DFT results

ωB97X-D3(BJ) gives the gas-phase reaction MoO2Br2 + Si(OCH3)(OSiH3)3 → MoO2(CH3O)Br + SiBr(OSiH3)3 (second reactant: a molecular model of a methoxy group; surface modeled: silica) a length of the reacting Mo–Br bond in the first reactant of 2.38 Å, a Mo–Br Mayer bond order in the first reactant (reacting bond) of 1.03, a q(Mo) (Hirshfeld, reactant 1) of 0.83 e, a length of the reacting Si–O bond in the second reactant of 1.62 Å, a BO_Mayer(Si–O) of the reacting bond in reactant 2 of 1.24 and a reaction-site Si charge in the second reactant from Hirshfeld population analysis of 0.6 e.

rev-vdW-DF2 predicts that CH3C(C)CH2 surface species on an Al3Ti(110) slab with aluminum termination has a d_min(C–Al), adsorbate C to surface Al of 1.98 Å, a d_min(C–Ti), adsorbate C to surface Ti of 2.19 Å, a longest C-C bond length in the adsorbate of 1.51 Å and a longest intra-adsorbate C-H bond length of 1.11 Å.

DFT-r2SCAN predicts that wurtzite GaN with Ca on 4.17% of the cation sites and Ta on 2.08% of the cation sites (stress-free, one quasi-random Ga45Ca2TaN48 cell, single domain) (remark: the same calculation in r2SCAN+rVV10 missed its lab check) has a piezoelectric strain coefficient d33 of 3.2 pm/V, a piezoelectric strain coefficient d31 of -1.6 pm/V, a piezoelectric strain coefficient d15 of -3.2 pm/V and a substrate-clamped piezoelectric response d33,f along c of 2.27 pm/V.

vdW-DF2 predicts that ZrCl4 on the bare rhodium (111) surface (1.01 intact molecules per nm²) has a d_min(Zr_ads-Rh_surf) of 2.52 Å.

optB88-vdW//rev-vdW-DF2 predicts that Hf3Si2 (P4/mbm, #127) has a ΔH_f(298 K), harmonic approximation of -0.726 eV atom⁻¹.

r2SCAN ΔSCF predicts that an O atom (of a hydroxyl; neighbours Zn at 1.97 Å (which has 5 O), In at 2.31 Å (5 O), In at 2.34 Å (5 O); H at 0.998 Å; 1.0 Å from the defect) at interstitial H (charge +1; as a hydroxyl; nearest metals Zn at 2.3 Å, Zn at 2.3 Å, In at 2.6 Å, In at 2.9 Å and In at 3.0 Å) in non-crystalline In–Ga–Zn oxide with [In]:[Ga]:[Zn] = 3:1:2 (remark: a learned potential made the glass; without the cell's charged background, about 0.2 eV higher per unit of positive charge) has an oxygen 1s core-level binding energy minus its mean value in the film without defects of 1.47 eV.

LAK on r2SCAN geometries predicts that an O atom (bonded to 3 Zn; 3.03 Å from the defect) at interstitial H (charge -1; as H on metal; nearest metals Zn at 1.7 Å, Zn at 1.8 Å, Ga at 2.2 Å, Zn at 2.9 Å and Zn at 3.1 Å) in non-crystalline In–Ga–Zn oxide with [In]:[Ga]:[Zn] = 1:1:2 (remark: such values missed their lab check; a learned potential made the glass; usually not the lowest form at this charge; includes a lasting rearrangement of the glass) has a C_Q (e²qQ/h) of ¹⁷O of 4.47 MHz.

r2SCAN-D4/SMD//B3LYP-D4 gives the aq. reaction forming Ti(OH)3(OOH) plus Ti(OH)3(NH2) from H2O plus Ti(OH)2(OOH)(NHTi(OH)3) (undissociated solutes at 1 mol L⁻¹ in pure water, no explicit solvent molecules) (remark: checked against only a few measurements) a free energy of reaction ΔG_r (T = 25 °C) of -41.6 kJ/mol.

RPBE//r2SCAN+rVV10 predicts that the etch step (*N)SiF3 + HF(g) → *NH + SiF4(g) (HF breaking the last Si-N back bond; once the site has reacted with 2 HF) on amorphous Si3N4 with 4.3 F and 4.3 NH per nm² (at the Si that starts bonded to F at 1.57, F at 1.58, F at 1.58 and N at 1.67 Å, whose 1.67 Å bond breaks, 1.16 nm² cell) (remark: r2SCAN+rVV10 missed its lab check on barriers; its edge-sharing tetrahedra may be unusually reactive; one patch of a glass that a learned potential made; one site of one small amorphous model; the surface is metastable, as it has a lower form) has an energy barrier from the adsorbed reactants to the transition state of 1.09 eV, a ΔE‡ measured from the separated reactants of 1.00 eV and a transition-state energy relative to the adsorbed products of 1.65 eV.

DD-PBE0 on r2SCAN+rVV10 geometries predicts that rutile-phase TiO2 containing 1 Y and 1 V in place of Ti atoms per 8 formula units (most stable ordering identified (Cm), optimized at zero stress) (remark: not checked against measurements; functionals give different forms of the rutile cell) has a calculated band-gap energy of 3.3 eV.

RPBE predicts that a Ru(0001) B step with a triangular microfacet, Sn at every third edge position and a single Ru adatom at it (remark: the same calculation in r2SCAN+rVV10 missed its lab check on barriers; functionals disagree on its spin; the added element's arrangement is assumed) has an E_d on the upper terrace (hop mechanism) of 0.786 eV, a hopping activation energy along the base of the step of 1.008 eV, a descent saddle-point energy for the hop mechanism, relative to the upper-edge adsorption site of 0.690 eV, an Ehrlich–Schwöbel barrier via hopping (saddle-point energy at the step minus that on the terrace) of 0.315 eV, a push-out barrier for step descent, from the upper edge of 0.262 eV and an ES barrier for descent by exchange, E_saddle(step) − E_saddle(terrace) of -0.112 eV.

DFT-r2SCAN predicts that W at an interstitial site in beta-Ga2O3 (C2/m, #12) has a W–O nearest-neighbour bond length for charge +6 of 1.78 Å, a W–O nearest-neighbour bond length for charge +5 of 1.94 Å, a W–O nearest-neighbour bond length for charge +4 of 1.99 Å, a W–O nearest-neighbour bond length for charge +3 of 1.99 Å and a W–O nearest-neighbour bond length for charge +2 of 1.99 Å.

r2SCAN+rVV10 predicts that the reaction Si-C + HF → Si-F + H-C of one molecule with one Si-C bond in amorphous SiBCN (hydrogen content 8 at.%, cell composition Si28B24N54C8H10) (in the reacted structure, from one site chosen for its low-lying saddle point, scissile bond 1.9 Å, target Si with a first shell of 3 N and 1 C, leaving C with 2 B and 2 Si at 91°, 109° and 118° to the scissile bond) (remark: the glass is a bond-switching model; the molecule splits at another bond first; the attacked bond doesn't fully break) has a partial charge of the attacked silicon from Bader analysis of 3.06 e, a Bader charge of the leaving carbon of -2.09 e, a Bader charge of the fluorine from the molecule of -0.87 e and a QTAIM charge of the transferred H atom of 0.06 e.

RPBE on rescaled r2SCAN geometries predicts that N bound to the Si vacancy in Pd2Si (P-62m, #189) (the lowest of the inequivalent Si sites, N next to 1 Si and 3 Pd, host Si displaced off the lattice sites, including the vacancy's formation, N taken from N2 gas, removed Si referred to the pure element) (remark: not checked against measurements; the whole cell distorts, so it may depend much on the cell's size) has an energy of solution ΔE_sol (ZPE not included) of 3.89 eV and a solution energy with zero-point vibrational energy (ZPVE) evaluated at the r2SCAN level of 3.89 eV.

r2SCAN+rVV10 gives W at the CSL interface of Ru(0001) with two graphene layers (substituting on the most open Ru site, one solute atom per 0.82 nm², matched at 13:16 surface cells, rotated by 13.9°, graphene strained by -1% and -1%) (remark: not checked against measurements; an idealized interface, with no sites tried inside the graphene) an impurity segregation energy with respect to the substitutional position in bulk Ru (negative = attractive) of 0.13 eV.

rev-vdW-DF2//r2SCAN+rVV10 gives the reaction Ni* + HCOOH(g) → Ni(HCOO)* + H* (on O) at a top Ni atom (originally bonded to 5 O) on bare NiO(100) (1.38 nm² cell) (remark: not checked against measurements) a ligand uptake energy (negative = exothermic) of -1.30 eV.

PBE0-D3(BJ)/SMD//B3LYP-D4 predicts that the aqueous cleavage of the Si-N bond of SiF3-N(SiH3)2 (a cluster model of silicon nitride) by HO2⁻ (keeping its O-O bond) (3 further explicit waters, etchant at 1 mol/L, associative path) (remark: this method missed its lab check; no saddle was found, so a constrained structure stands in for it; in ωB97M-V/SMD it lies below a neighboring minimum, so is no barrier from that side) has a Gibbs free energy of the first transition state (Si-O bond formation) relative to the separated reactants at 25 °C of 24.7 kJ/mol.

a collision-limit estimate on CCSD(T)//PBE0-D3(BJ) gives the gas-phase reaction B(CF3)Cl2 → BCl2 + CF3 (remark: not checked against measurements) a maximum possible log10 k∞ at 200 °C, k∞ in s⁻¹ of -27.3, a maximum possible log10 k∞ at 300 °C, k∞ in s⁻¹ of -19.3 and a maximum possible log10 k∞ at 400 °C, k∞ in s⁻¹ of -13.7.

transition-state theory on r2SCAN+rVV10 gives a B adatom on Ag(111) (remark: this method missed its lab check on barriers; only a scale, as the barrier is under 3 kT) a single-path hopping rate in the most favourable direction at 25 °C of 1.2e+12 s⁻¹, a single-path hopping rate in the most favourable direction at 100 °C of 1.7e+12 s⁻¹, a single-path hopping rate in the most favourable direction at 250 °C of 2.7e+12 s⁻¹ and a single-path hopping rate in the most favourable direction at 400 °C of 3.5e+12 s⁻¹.

DFT-r2SCAN predicts that an O atom (bonded to 3 In; 2.72 Å from the defect) at an O vacancy holding one H (charge +1; as H on metal; the missing O was bonded to 4 In; nearest metals In at 2.1 Å, In at 2.2 Å, In at 2.8 Å, Zn at 3.2 Å and In at 3.2 Å) in amorphous ternary oxide containing indium and zinc in a mole ratio of 1 to 1 (remark: not checked against measurements; a learned potential made the glass; includes a lasting rearrangement of the glass; without the cell's charged background, about 0.2 eV higher per unit of positive charge; with the core hole its sign may differ) has an initial-state O 1s core-level shift (CLS) from the mean O binding energy in the defect-free film of -0.46 eV and an O 1s binding energy shift in the initial-state approximation, relative to the same atom without the defect of -0.21 eV.

B2GP-PLYP-D3(BJ)//ωB97X-D3(BJ) predicts that the gas-phase ion-pair formation e⁻ + CHF2OCH3 → CH3OCHF⁺ + F⁻ + e⁻ (parent molecule: difluoromethyl methyl ether) (remark: not checked against measurements) has an E_th (thermochemical, 0 K) of 8.67 eV.

harmonic transition-state theory on optB88-vdW//rev-vdW-DF2 predicts that the reaction of surface-bound HfCl4 with one hydrogen adatom to yield HfCl3 and HCl, both adsorbed, on the Si-terminated (210) face of HfSi (b axis shortest, a axis longest) (remark: the same calculation in rev-vdW-DF2 missed its lab check on barriers; a reactant or product has no intact minimum) has a base-10 logarithm of the per-site forward rate constant in s⁻¹ at 200 °C and unit coverages of -8.5, a base-10 logarithm of the per-site forward rate constant in s⁻¹ at 300 °C and unit coverages of -4.5 and a base-10 logarithm of the per-site forward rate constant in s⁻¹ at 400 °C and unit coverages of -1.7.

B3LYP-D4/C-PCM predicts that the second transition state in the aqueous cleavage of the Si-N bond of Si(OSiH3)3-NHSiH3 (a cluster model of silicon oxynitride) by HF (3 further explicit waters, etchant at 1 mol/L, associative path; at this point: H transfer) has a silicon–nitrogen separation along the bond to the leaving group of 1.800 Å and an imag. freq. (abs. value) of 741 1/cm.

PBEsol on rescaled r2SCAN geometries gives a self-supporting film (orientation (110), thickness 1.36 nm) of Si2W (I4/mmm, #139) (6 monolayers, 300 K, transport along [1-1-1]) (remark: not checked against measurements) a ballistic-limit G/W (chemical potential shift Δμ = -0.2 eV) of 8.79 G₀/nm, a ballistic-limit G/W (chemical potential shift Δμ = -0.1 eV) of 8.65 G₀/nm, a ballistic-limit G/W (chemical potential shift Δμ = +0.1 eV) of 6.62 G₀/nm and a ballistic-limit G/W (chemical potential shift Δμ = +0.2 eV) of 6.22 G₀/nm.